DFT results

With HSE06, we obtain for an O vacancy–Cl complex in the interface region of SiO2 on Si3N4 (0.2 Å into the amorphous Si3N4 from interface 1) (remark: one site in one model; the carrier is trapped on other atoms nearby; the defect moves or rebonds away from this site; not checked against measurements) a binding energy (positive if bound) relative to a free Cl atom (charge -1 before and after) of 3.14 eV and a binding energy (positive if bound) relative to a free Cl atom (Fermi level at the CBM of amorphous Si3N4) of 3.14 eV. With r2SCAN, we obtain for a Si dangling bond (backed by three C) with added Cl near the interface of nitrided SiO2 on the polar faces of 4H-SiC (0.7 Å into the 4H-SiC from interface 1, the Si face, (0001), of 4H-SiC against nitrided SiO2) (remark: one site in one model; the site was built around H, so may be tight; a lower structure may be missing; not checked against measurements) a binding energy (positive if bound) relative to a free Cl atom (charge 0 before and after) of 4.33 eV, a binding energy (positive if bound) relative to a free Cl atom (Fermi level at the VBM of 4H-SiC) of 3.27 eV, a binding energy (positive if bound) relative to a free Cl atom (Fermi level at mid-gap of 4H-SiC) of 4.33 eV and a binding energy (positive if bound) relative to a free Cl atom (Fermi level at the CBM of 4H-SiC) of 4.17 eV.